First-principles data

monoclinic zinc metasilicate in C2/m, neutral vacant Zn site, 30 atoms per supercell by GGA-PBE → mean outward shift of the defect site's first shell of neighbours 0.122 Å, largest shift of a host atom 0.281 Å
hexagonal NbWS4 in P-6m2, P-on-S substitution (next to 3 W), doped with 2.78% phosphorus by PBE+D3(BJ) (remark: doubtful) → density of states within about 0.4 eV of the Fermi level 0.409 states/eV per atom
β-LuAlB4 by SCAN → calculated band gap 0.0 eV
1T-titanium diselenide, As-on-Se substitution, 1-in-18 replacement by rev-vdW-DF2 → density of states within about 0.4 eV of the Fermi level 0.352 states/eV per atom
hexagonal Mn3Ir in P63/mmc by GGA-PBE → lattice constant a 5.167 Å, lattice constant c 4.038 Å, density 12.70 g/cm³, mean distance to the nearest neighbour 2.458 Å, shortest distance between two atoms 2.422 Å [observed: Mn3Ir (L12 (AuCu3 type), Pm-3m): density = 11070 kg/m³, or 11.07 g/cm³]
monoclinic In3Ga3AsPSb4 in Cm by GGA-PBE → mean distance from As to its 4 nearest neighbours 2.612 Å, mean distance from P to its 4 nearest neighbours 2.531 Å
2H-tungsten ditelluride by rev-vdW-DF2 → lattice constant a 3.549 Å, lattice constant c 14.12 Å, density 9.465 g/cm³, mean distance to the nearest neighbour 2.743 Å, mean spacing of the layers 7.059 Å [observed: WTe2 (orthorhombic, Pmn21): density = 9.43 g/cm³ (298 K)]
MoCoAl10 in R-3, Ga substituting for Co, 1 in 4 by LDA → substitution energy 1.7 eV
YCuTe2 in P3m1 by GGA-PBEsol → calculated smallest direct gap 1.206 eV
PtNiGeSi, thin film exposing the (110) face, thickness ≈ 7 Å, indexed as {110} in the underlying tetragonal cell, Hf substituted for the outermost Ge by GGA-PBEsol → mean distance to the nearest neighbour 2.349 Å, height between the outermost atoms 5.511 Å, distance from a replaced site to the nearest atom of the rest of the film 2.411 Å
Mg2ZnO3 in P-3m1, N substituting for O (next to 6 Mg), 1 in 27 by GGA-PBE → lattice constant a 3.041 Å, lattice constant c 7.376 Å, mean distance from the doped site to its 6 nearest neighbours 2.157 Å, change in volume per atom 0.492 %
FeNbS4 in P-6m2, neutral H interstitial, 24-atom cell by HSEsol → net spin moment of the cell 12.11 μB, largest spin moment on one atom 3.045 μB